First-principles data

Crystal & Space group & System & Method & Remark & Result \\
\hline
amorphous InGaZnO4 & - & metal with a share of the trapped electrons at an O vacancy holding one H (charge -1; with two electrons trapped on metals) & DFT-r2SCAN & such values missed their lab check; a learned potential made the glass; some sites may ionize in a larger cell; some sites aren't minima in HSE06; some sites include a lasting rearrangement of the glass; most sites are probably less stable than at charge +1 & average magnitude of C_Q(⁷¹Ga) over 36 such Ga sites 21.0 MHz; minimum magnitude of C_Q(⁷¹Ga) over 36 such Ga sites 10.5 MHz; magnitude of the strongest ⁷¹Ga NMR quadrupolar coupling C_Q among 36 such Ga sites 40.4 MHz; 1σ spread of the ⁷¹Ga NQCC (C_Q, absolute value) across 36 Ga-occupied sites 6.9 MHz \\
reaction AlH(CH3)2* → AlH(CH3)* + CH3* on Al/Ni-terminated NiAl(110) precovered with 3.2 CH2CHCH2 per nm² & - & 0.94 nm² cell & rev-vdW-DF2 & this method missed its lab check on clean surfaces' barriers; the saddle has no imaginary mode on a rigid slab & activation energy from the adsorbed reactant 0.40 eV; reverse E_a relative to isolated adsorbed products 0.26 eV; energy of the activated complex relative to the reactant in the gas phase -1.34 eV; transition-state destabilisation relative to the clean surface, both energies referenced to the gas (positive = less stable) 0.05 eV \\
wurtzite AlN & P63mc & Y on Al's site next to a vacancy of Al, charge -1, spin 1, about Cs symmetry, nucleus: Y with 5 N at 2.10 to 2.59 Å, part of the defect, 4.19 Å from the atom with the most spin & DFT-HSE06 & the isotropic part lacks core polarization & ⁸⁹Y HFC principal value (smallest in magnitude) 0.05 MHz; yttrium-89 principal hyperfine coupling of intermediate magnitude 1.38 MHz; ⁸⁹Y principal hyperfine coupling constant (largest in magnitude) 1.57 MHz \\
normal spinel magnesium aluminate & - & P on the O site & r2SCAN with HSE06 band edges & an unsure finite-size correction; the host's gap may be too narrow; this method missed its lab check & (+/3+) charge transition level above the VBM 2.60 eV; (+/3+) charge transition level below the CBM 4.58 eV \\
amorphous Al2O3 on amorphous SiO2 & - & Al atom (bonded to 1 H at 1.63 Å and 3 O at 1.71 to 1.74 Å; bonded to the added H; 2.3 Å into the amorphous Al2O3 from the interface) at an O vacancy with added 2 H (charge 0; 2.2 Å into the amorphous Al2O3 from the interface) in a stack & PBEsol ΔSCF on HSE06 geometries & atoms' shifts narrowly missed their lab check; one small model of the interface; the frozen core made Al's shifts 12% off in test molecules & ΔBE(Al 2p) vs. the interior mean of defect-free amorphous Al2O3 -0.55 eV; Al 2p initial-state shift with respect to the average binding energy in the interior of the amorphous Al2O3 without the defect -0.47 eV; ΔBE(Al 2p), final-state component, w.r.t. avg. BE inside defect-free a-Al2O3 -0.08 eV \\
a shorted capacitor of polar (Pca21) Hf0.5Zr0.5O2 (111) between Ir(111) electrodes & - & 6 cation planes thick, ordered alloy, fcc Ir strained to fit the film, abrupt single-domain model, polarization counted from cubic fluorite, with 1 O removed for each outermost cation at its top interface, at the bottom electrode & LDA on r2SCAN+rVV10 geometries & the same calculation in r2SCAN+rVV10 missed its lab check; includes any change in the interface's bonding & ΔΦ_B for electrons (P away from electrode − P toward electrode) -0.18 eV \\
amorphous In-Ga mixed oxide with a molar In-to-Ga ratio of 1:2 & - & O atom (bonded to 1 In and 2 Ga; 3.14 Å from the defect) at an O vacancy with one H 3.4 Å away (charge +1; as H on metal; the missing O was bonded to 1 In and 3 Ga; the metals nearest to the vacant site are Ga at 1.8 Å, Ga at 2.0 Å, Ga at 2.2 Å, In at 2.7 Å and Ga at 3.3 Å) & DFT-r2SCAN & such values missed their lab check; a learned potential made the glass & nuclear quadrupole coupling constant C_Q of ¹⁷O 5.44 MHz; quadrupolar asymmetry 0.20 \\
a-InGaZnO (In:Ga:Zn = 4:1:1) & - & O atom (bonded to 2 In and 1 Ga; to 1 In and 2 Ga without the defect; 3.10 Å from the defect) at interstitial H (charge -1; as H on metal; nearest metals In at 1.8 Å, In at 2.1 Å, Zn at 3.0 Å, In at 3.1 Å and In at 3.4 Å) & LAK on r2SCAN geometries & such values missed their lab check; a learned potential made the glass; usually not the lowest form at this charge & nuclear quadrupole coupling constant C_Q of ¹⁷O 3.51 MHz \\
gaseous Co(CF3)(CO)3⁺ & - & doublet, cation of: tricarbonyl(trifluoromethyl)cobalt & ωB97X-D3(BJ) & - & Hirshfeld partial charge on cobalt 0.28 e; Hirshfeld charge on the CF₃ group -0.02 e; Hirshfeld charge per carbonyl ligand 0.25 e; unpaired spin population on cobalt from Hirshfeld analysis 1.11; Hirshfeld spin population of the trifluoromethyl group -0.10; Hirshfeld spin population per carbonyl ligand (minimum value) -0.01 \\
bare Si(100)-p(2×2) with buckled dimers & - & reaction SiH2(NHtBu)2 → SiH2(NHtBu)* + NHtBu* (dissociative adsorption), 1.18 nm² cell & r2SCAN+rVV10 & crowded by its periodic images & ΔZPE (adsorbed reactants → transition state) -0.02 eV; zero-point vibrational energy (ZPVE) correction to the transition state energy with respect to the isolated reactants 0.02 eV \\
amorphous Ga-Zn oxide (Ga:Zn = 2:1) & - & Zn atom (bonded to 3 O; 3.65 Å from the defect) at an O vacancy (charge +2; the missing O was bonded to 2 Ga and 1 Zn; nearest metals Zn at 1.8 Å, Ga at 2.1 Å, Ga at 2.6 Å, Zn at 3.0 Å and Ga at 3.3 Å) & DFT-r2SCAN & such values missed their lab check; a learned potential made the glass & ⁶⁷Zn quadrupole coupling constant (C_Q) 48.4 MHz; quadrupolar asymmetry 0.22 \\
H3PO4-aided aqueous reaction of water with the SiO2 model cluster Si(OH)3-OSi(OSiH3)3 that breaks the Si–O bond & - & 3 further explicit waters, etchant at 1 mol/L, associative path & ωB97M-V/C-PCM//B3LYP-D4 & this method missed its lab check; the change with temperature is unreliable & log10 of the pseudo-first-order Eyring rate constant per bond in s⁻¹ at 80 °C and 1 mol/L etchant 1.6; log10 of the pseudo-first-order Eyring rate constant per bond in s⁻¹ at 160 °C and 1 mol/L etchant 1.6 \\
beta-Si3N4 & P63/m & P on Si's site next to Ti on Si's site, charge -2, spin 1/2, about C1 symmetry, nucleus: Si with 4 N at 1.67 to 1.77 Å, 2.96 Å from the atom with the most spin & DD-PBE0 on HSE06 geometries & - & atomic spin population (Voronoi partitioning) 0.005 electrons \\
Si(110)/SiO2/HfO2 stack & - & O vacancy (charge 0; 1.5 Å into the amorphous HfO2 from the SiO2/HfO2 interface nearest the channel's upper face; nearest its centre are Hf at 1.9 Å, Hf at 2.0 Å and Hf at 2.0 Å) in a stack & PBEsol on HSE06 geometries & atoms' shifts narrowly missed their lab check; one small model of the interface & defect-induced initial-state Hf 4f CLS of a single atom at 1.9 Å from the centre of the defect -0.25 eV; initial-state Hf 4f core-level shift (CLS) in binding energy due to the defect for a single atom at 2.0 Å from its centre (lower in value of 2 inequivalent sites there) -0.29 eV; initial-state Hf 4f core-level shift (CLS) in binding energy due to the defect for a single atom at 2.0 Å from its centre (higher in value of 2 inequivalent sites there) -0.12 eV; defect-induced initial-state O 1s CLS of a single atom at 2.4 Å from the centre of the defect 0.41 eV; defect-induced initial-state O 1s CLS of a single atom at 2.5 Å from the centre of the defect -0.03 eV; defect-induced O 1s core-level binding energy shift (initial-state approximation, single atom at 2.6 Å from the defect centre, 3rd highest in value of 3 groups there) -0.02 eV \\
aqueous-phase oxidation of SiH(SiH3)F-SiH3 (a model cluster for silicon) by ClO⁻ at the Si-Si bond & - & 3 further explicit waters, etchant at 1 mol/L, multistep oxidation & LC-ωPBE-D3(BJ)/SMD//B3LYP-D4 & this method missed its lab check; no saddle was found, so a constrained structure stands in for it & Gibbs free energy of the first transition state (Si-O bond formation) relative to the separated reactants at 25 °C 40.1 kJ mol⁻¹ \\
CuAu-I ordered InGaAs2 & #115 & Au on the Ga site, net spin 0 μB at charge 0 and 1 μB at charge -1 & DFT-r2SCAN & the spin is unsure; such values missed their lab check & energy released on relaxing charge state 0 from the equilibrium geometry of charge state -1 to its own 0.06 eV; Huang–Rhys factor in charge state 0, starting from the geometry of charge state -1 4.5; ħΩ (charge 0, 0/-1 configuration coordinate) 10 meV; energy released on relaxing charge state -1 from the equilibrium geometry of charge state 0 to its own 0.06 eV; Huang–Rhys factor in charge state -1, starting from the geometry of charge state 0 4.7; ħΩ (charge -1, 0/-1 configuration coordinate) 11 meV \\
gas-phase ligand exchange between WCl6 and GeH4 to form WHCl5 and GeH3Cl & - & - & CCSD(T)//ωB97X-D3(BJ) & not checked against measurements; part of the path wasn't followed, so the barrier may be higher; its basis overbinds saddles with such heavy atoms, so the barrier is probably too low & ΔH‡ (298 K, singlet path, vs. separated reactants) 91.3 kJ mol⁻¹ \\
Co_Ru substitutional defect at the coincidence-site interface of RuAl(110) and Ta-terminated WC-structured TaN(0001) & - & substituting on the most open Ru site, one solute atom per 1.51 nm², matched at 6:10 surface cells, rotated by 24.7°, TaN strained by 1.6% and -0.5% & DFT-r2SCAN & not checked against measurements; an idealized interface, with no sites tried inside the TaN & segregation energy relative to a substitutional site in bulk RuAl (negative = favorable segregation) 0.38 eV \\
Si(SiH3)2(OH)-H + H2O2 + HF reaction in water oxidizing the Si-H bond (silicon cluster model) & - & 3 further explicit waters, etchant at 1 mol/L, its parts already together, multistep oxidation & r2SCAN-D4/SMD//B3LYP-D4 & this method missed its lab check; in ωB97M-V/SMD it lies below a neighboring minimum, so is no barrier from that side & Gibbs free energy of the first transition state (Si-O bond formation and H transfer) relative to the separated reactants at 25 °C 63.4 kJ mol⁻¹ \\
an S vacancy near the interface of amorphous HfO2 on monolayer MoS2 & - & 1.5 Å into the monolayer MoS2 from interface 1, at a site bonded to 3 Mo, Fermi level at the VBM of monolayer MoS2, against orthorhombic S8 & HISS & one site in one model; a nearby site is lower; a lower state of another sort isn't counted; a broken-symmetry spin state; not checked against measurements & E^f (q = -1) 4.37 eV \\
Si–Si bond cleavage in the SiGe cluster model SiF3-Si(SiH3)(GeH3)2 by HF2⁻ in aqueous solution & - & 3 further explicit waters, etchant at 1 mol/L, associative path & LC-ωPBE-D3(BJ)/SMD//B3LYP-D4 & this method missed its lab check & Gibbs energy of the fourth transition state relative to the separated reactants, Si-O forms and H transfer, 25 °C 48.4 kJ mol⁻¹; Gibbs energy of the fourth intermediate relative to the separated reactants, with the bond broken and a new group on the center, 25 °C 31.7 kJ mol⁻¹; Gibbs free energy change from the isolated reactants to the fifth transition state, which involves 2 hydrogen transfers, at 25 °C 43.7 kJ mol⁻¹; ΔG_PC relative to isolated reactants (T = 25 °C) -120.4 kJ mol⁻¹ \\
amorphous Ga-Zn oxide (Ga:Zn = 1:1) & - & Zn atom (neighbours O at 1.88, 1.93 and 1.99 Å; H at 1.65 Å; nearest metal Ga at 2.88 Å; 1.65 Å from the defect) at an O vacancy holding one H (charge +1; as H on metal; the missing O was bonded to 1 Ga and 2 Zn; nearest metals Zn at 2.0 Å, Ga at 2.1 Å, Zn at 2.3 Å, Ga at 2.9 Å and Ga at 3.2 Å) & LAK ΔSCF on r2SCAN geometries & not checked against measurements; a learned potential made the glass; without the cell's charged background, about 0.2 eV higher per unit of positive charge & E_B(Zn 2p) − ⟨E_B(Zn 2p, defect-free film)⟩ 0.14 eV \\
bare NiSi(010), in the setting Pnma, whose b is the shortest axis & - & surface Si atom (bonded to 4 Ni and Si, and to Al of the adsorbate; 0.2 Å above the adsorbate-free surface's top heavy atom) beside intact adsorbed AlMeCl2, coverage 0.89 per nm² & PBEsol ΔSCF on r2SCAN+rVV10 geometries & its lab check passed, but had no case like this; the thin slab distorts; the surface is metastable, as it has a lower form; at best metastable, as a reacted form is lower & E_B(Si 2p3/2) (E_F = 0, calibrated to one experimental line) 99.11 eV; XPS chemical shift of Si 2p3/2 from the substrate component -0.65 eV \\
zinc blende gallium arsenide & #216 & Ga vacancy defect paired with Si on the As site, net spin 0 μB at charge 0 and 1 μB at charge -1 & DFT-r2SCAN & it has rearranged away from the named sites; the same atoms are lower as another defect; one charge is never the lowest (negative U); this method missed its lab check & (-/0) charge transition level above the VBM 0.26 eV; (-/0) charge transition level below the CBM 0.70 eV \\